| formula | space group | case | functional | average transverse strain [%] |
|---|---|---|---|---|
| ordered Mg0.5Zn0.5Se | P3m1, trigonal | +3% [0001] uniaxial strain | DFT-r2SCAN | -0.748 |
| Na5CuN2 | I4/mmm, tetragonal | -0.5% [001] uniaxial strain | DFT-r2SCAN | 0.062 |